Q: What does HSE06 hybrid DFT give for the NiPtCo₃Fe₅(110) surface (space group P4mm, no. 99) (thickness t = 7.7 Å)?
A: The work function φ is 4.63 eV.

Task: estimate the r2SCAN+D3(BJ) result for Rh₂BaF₁₂ (space group P1̄, no. 2).
Answer: maximum site-projected spin moment 1.056 Bohr magnetons

Task: estimate the r2SCAN+D4 result for an isolated sheet of Ga₂SeS (space group Cm, no. 8) (layer count 1) (remark: doubtful).
Answer: electron affinity χ 3.50 eV

Q: What does r2SCAN+rVV10 give for PtSn₂Se₆ (space group C2/m, no. 12)?
A: The average bond length from Sn to its 6 closest atoms is 2.708 Å.

Q: What does DFT (PBEsol) give for Sn substituting for Nb in Ba3SrNb2O9 (space group P-3m1) (1 in 4)?
A: The substitution energy is 6.16 eV.

Task: estimate the optB88-vdW result for the (001) surface of La9Ga4 (space group I4/m) (7.6 Å film).
Answer: DOS near E_F (about ±0.2 eV) 1.321 states/eV per atom

Q: What does r2SCAN meta-GGA give for a neutral Ge vacancy (site 1 of 2) in LaYFe2CGe2 (space group Cm) (28-atom cell, from the pure elements) (remark: doubtful)?
A: The energy of formation is 1.17 eV.

Task: estimate the DFT (PBEsol) result for HgCu₂SiSSe₃ (space group Cm, no. 8).
Answer: incompressibility 72 GPa

Q: What does GAM give for the NiZrGe(100) surface (space group Pnma, no. 62) (thickness t = 9.8 Å)?
A: The DOS near E_F (about ±0.2 eV) is 0.695 states/eV per atom.

Q: What does HSE06 hybrid DFT give for Si substituting for In in Pd2InGa (space group P4/mmm) (1 in 8)?
A: The DOS near E_F (about ±0.4 eV) is 0.270 states/eV per atom.

Q: What does DFT (PBEsol) give for a neutral oxygen interstitial in tavorite NiLiSO₄F (pure-element reservoirs, 32-atom supercell)?
A: The energy of formation is 2.32 eV.

Q: What does DFT (PBEsol) give for Al₃Ga₂PSb₂As₂ (space group C2, no. 5) (remark: doubtful: it relaxed to a cell whose proportions differ from the given one's by over 8%)?
A: The direction-averaged hole mass m_h (harmonic mean) is 0.166 mₑ and the enthalpy of mixing ΔH_mix from the Imm2 end members Ga₂Al₃PAs₄ and Ga₂Al₃PSb₄ is 9.738 meV per atom.

Q: What does r2SCAN+D3(BJ)-ATM give for a neutral Sb vacancy in a sheet of MgSb2F8 (33-atom cell)?
A: The cell spin magnetic moment is 1 Bohr magnetons and the maximum site-projected spin moment is 0.495 Bohr magnetons.

Task: estimate the DFT (PBEsol) result for a substitutional gallium impurity at the silicon site (site 4 of 4) in PtSi₄P₄ (space group P1, no. 1) (sublattice concentration 1/16).
Answer: substitution energy -0.23 eV

Q: What does SCAN+rVV10 give for a neutral yttrium antisite on the platinum site in InAuPtY (space group F4̄3m, no. 216) (32-atom simulation cell)?
A: The DOS near E_F (about ±0.4 eV) is 0.446 states/eV per atom.

Task: estimate the DFT (PBEsol) result for AlCo₂CrY₂ (space group C2/m, no. 12).
Answer: ρ 6.449 g cm⁻³, nearest-neighbor distance averaged over all atoms 2.644 Å, a-axis lattice constant 8.591 Å, lattice parameter b 5.316 Å, lattice parameter c 5.247 Å and lattice angle β of the conventional cell 126.4 degrees

Task: estimate the r2SCAN meta-GGA result for the HgSe(001) surface (space group Pmmn, no. 59) (thickness t = 12.8 Å).
Answer: work function φ 4.82 eV

Q: What does DFT-LDA give for Re₂CoO₈ (space group P3̄, no. 147)?
A: The DOS near E_F (about ±0.4 eV) is 0.320 states/eV per atom, the DOS spin polarization near E_F is -98.71 % and the maximum site-projected spin moment is 2.523 Bohr magnetons.

Q: What does r2SCAN meta-GGA give for the Rh₂ZrSc(110) surface (space group Fm3̄m, no. 225) (thickness t = 6.8 Å)?
A: The DOS near E_F (about ±0.2 eV) is 0.728 states/eV per atom.

Task: estimate the DFT (PBEsol) result for Cd₂Cu₂Cs₂SeS₃ (space group Cm, no. 8).
Answer: conduction-band effective mass 0.33 mₑ

Q: What does DFT (PBEsol) give for Y₂Sc₂CSn₂ (space group I4/mmm, no. 139)?
A: The elastic constant C44 is 32.78 GPa, the Poisson's ratio from the Hill-averaged bulk and shear moduli is 0.232, the longitudinal sound velocity v_l (polycrystalline) is 5.278 km/s, the transverse elastic wave velocity in the polycrystal is 3.117 km/s and the Debye temperature Θ_D from the average sound velocity is 365.1 K.

Task: estimate the DFT (PBEsol) result for a substitutional selenium impurity at the silver site (site 1 of 2) in Ag₃PS₄ (space group Pmn2₁, no. 31) (sublattice concentration 1/12).
Answer: substitution energy 1.32 eV

Q: What does r2SCAN meta-GGA give for a substitutional sulfur impurity at the selenium site (next to 5 Ag and 1 Te) in Ag₄TeSe₅ (space group I4/m, no. 87) (sublattice concentration 1/15)?
A: The substitution energy is 0.05 eV.

Q: What does r2SCAN+D3(BJ)-ATM give for LaNa₂SbTeS₃ (space group Pm, no. 6)?
A: The computed energy gap is 1.62 eV.